First-principles data

At the RPBE level, TiInN2 in P4/mmm (remark: without LO-TO splitting) shows a highest-frequency Γ mode without LO–TO splitting of 496 cm-1.

At the PET-MAD-S 1.6 (machine-learned potential) level, CdZnO2 in P-4m2 (+1.5% uniaxial strain along [100], other dimensions held) (remark: without LO-TO splitting) shows a highest-frequency Γ mode without LO–TO splitting of 492 cm-1.